Calculated properties

We ran r2SCAN+rVV10 on SnPbS$_2$ [Amm2, no. 38] (+0.5% biaxial strain in the (001) plane) and found that its hole eff. mass (directional harmonic avg.) is 0.217 m_e, its energy relative to the unstrained structure is 0.499 meV/atom and its average of the two in-plane principal stresses (tension taken as positive) is 0.638 GPa.

We ran HSE on YTaBi2O8 [Imm2] (remark: doubtful) and found that its hole eff. mass (directional harmonic avg.) is 1.420 m_e.

We ran r²SCAN on CuV$_2$O$_6$ (copper metavanadate) [P$\bar{1}$, no. 2] (+2% uniaxial strain along [001], other dimensions held) (remark: doubtful) and found that its hole eff. mass (directional harmonic avg.) is 3.641 m_e.

When tetragonal calcium titanate perovskite (-2.25% uniaxial strain along [001]) is calculated with GGA-PBEsol, the hole eff. mass (directional harmonic avg.) is 1.959 m_e, the energy relative to the unstrained structure is 6.237 meV/atom and the longitudinal stress in uniaxial tension (+) or compression (−) is -8.002 GPa.

When Li$_4$Rb$_3$KTe$_4$ [I4mm, no. 107] (-0.5% biaxial strain in the (001) plane) is calculated with HSE (remark: doubtful), the hole eff. mass (directional harmonic avg.) is 0.780 m_e.

When C2H7NS [Cc] is calculated with r2SCAN+D3(BJ), the hole eff. mass (directional harmonic avg.) is 1.325 m_e.

When TiMgCl$_6$ [P3, no. 143] is calculated with GGA-PBEsol, the hole eff. mass (directional harmonic avg.) is 1.636 m_e and the total energy with respect to the R$\bar{3}$-ordered phase is 21.64 meV/atom.

We ran GGA-PBEsol on PdCs$_2$Se$_2$ [Immm, no. 71] and found that its hole eff. mass (directional harmonic avg.) is 1.029 m_e.

We ran GGA-PBEsol on a sheet of Ge2Bi2Se5 (-0.5% biaxial strain in its plane) (remark: doubtful) and found that its hole eff. mass (directional harmonic avg.) is 0.726 m_e.

We ran DFT-LDA on C6H4ClAs3 [P-1] (remark: doubtful) and found that its hole eff. mass (directional harmonic avg.) is 0.628 m_e.

We ran r²SCAN on Ba₂AsBr [R3̄m] (remark: doubtful) and found that its hole eff. mass (directional harmonic avg.) is 1.481 m_e.

When In2Ga4SeS5 [Cm] (+3.6% shear strain between [010] and [100]) is calculated with PBEsol+D3(BJ), the hole eff. mass (directional harmonic avg.) is 0.320 m_e.

We ran rVV10 on C$_4$H$_5$BrClN$_3$ [P$\bar{1}$, no. 2] (remark: doubtful) and found that its hole eff. mass (directional harmonic avg.) is 1.623 m_e.

We ran TASK on Al$_5$NPAs$_3$ [Imm2, no. 44] and found that its hole eff. mass (directional harmonic avg.) is 0.364 m_e.

We ran mTASK on MoS$_3$ (molybdenum trisulfide) [P6$_3$, no. 173] and found that its hole eff. mass (directional harmonic avg.) is 3.250 m_e.

We ran GLLB-SC on Sn$_4$H$_6$Cl$_{10}$Si$_4$ [P$\bar{1}$, no. 2] (remark: doubtful) and found that its hole eff. mass (directional harmonic avg.) is 2.606 m_e.

When Hf$_2$PbSrO$_6$ [Imm2, no. 44] is calculated with GGA-PBEsol, the hole eff. mass (directional harmonic avg.) is 1.775 m_e and the median of the optical transition energies is 6.776 eV.

When CuC$_2$N$_3$ (copper(I) dicyanamide) [Pnma, no. 62] (+1% biaxial strain in the (001) plane) is calculated with r²SCAN (remark: doubtful), the hole eff. mass (directional harmonic avg.) is 2.313 m_e.

We ran r²SCAN on CTe$_2$ (carbon ditelluride) [Pbcn, no. 60] and found that its hole eff. mass (directional harmonic avg.) is 0.490 m_e.

We ran r2SCAN+rVV10 on RhLuLiSb [F$\bar{4}$3m, no. 216] (on the lattice of LiScRhSb) and found that its hole eff. mass (directional harmonic avg.) is 0.270 m_e.

We ran PBEsol+D4 on Cs2AuH5 [I4mm] and found that its hole eff. mass (directional harmonic avg.) is 1.171 m_e.

When Ni$_3$Ti$_3$GeSi$_2$ [Imm2, no. 44] is calculated with r²SCAN, the hole eff. mass (directional harmonic avg.) is 0.888 m_e and the median of the optical transition energies is 2.806 eV.

When LiH4PCO3 [P21/c] is calculated with rVV10 (remark: doubtful), the hole eff. mass (directional harmonic avg.) is 4.150 m_e.

We ran TASK on InS [Pnnm] (+3% uniaxial strain along [100], other dimensions held) (remark: doubtful) and found that its hole eff. mass (directional harmonic avg.) is 0.721 m_e.

When BaIn2O4 [R-3m] (on the lattice of BaBi2O4) is calculated with r2SCAN+D4 (remark: doubtful), the hole eff. mass (directional harmonic avg.) is 3.007 m_e.

When Bi2Ge2O7 [Fd-3m] (+2.4% uniaxial strain along [001]) is calculated with GGA-PBEsol (remark: doubtful), the hole eff. mass (directional harmonic avg.) is 2.518 m_e.

We ran r2SCAN+D3(BJ) on CuNCO [P2$_1$/m, no. 11] (-0.75% biaxial strain in the (001) plane) (remark: doubtful) and found that its hole eff. mass (directional harmonic avg.) is 1.542 m_e.

We ran TM on CaSe$_2$ [C2/c, no. 15] (remark: doubtful) and found that its hole eff. mass (directional harmonic avg.) is 1.054 m_e.

We ran HISS on Ba2CeSnO6 [Fm-3m] (remark: doubtful) and found that its hole eff. mass (directional harmonic avg.) is 1.061 m_e.

When LuI$_3$ (lutetium iodide) [P6$_3$/m, no. 176] (+1.8% shear strain between [0001] and [11-20]) is calculated with r2SCAN+D3(BJ), the hole eff. mass (directional harmonic avg.) is 0.479 m_e, the energy relative to the unstrained structure is 0.382 meV/atom and the stress in shear is 0.153 GPa.

When BiGaRh$_2$Nb$_2$ [I$\bar{4}$2d, no. 122] is calculated with GGA-PBEsol, the hole eff. mass (directional harmonic avg.) is 0.435 m_e, the G$_H$ is 62.01 GPa, the Hill Young's modulus E$_H$ is 165.4 GPa, the elastic stiffness coefficient c$_{11}$ is 239.0 GPa and the elastic stiffness coefficient c$_{12}$ is 130.2 GPa.

When C$_3$H$_6$N$_8$O$_6$ [P$\bar{1}$, no. 2] (at 1 GPa) is calculated with PBEsol+D3(BJ) (remark: doubtful), the hole eff. mass (directional harmonic avg.) is 4.659 m_e.